(101)-oriented intermetallic YCoNi surface in Imma, no. 74 by learned potential, on a structure that it relaxed and DFT didn't -> adsorption energy of N by a learned potential, on a structure that it relaxed and DFT didn't -1.59 eV
SmOsIrP2 (samarium osmium iridium phosphide) in P4/nmm, no. 129, (001)-oriented surface by learned potential, on a structure that it relaxed and DFT didn't -> adsorption energy of N by a learned potential, on a structure that it relaxed and DFT didn't -0.33 eV, adsorption energy of O by a learned potential, on a structure that it relaxed and DFT didn't -1.38 eV, adsorption energy of N less that of O by a learned potential, on a structure that it relaxed and DFT didn't 1.05 eV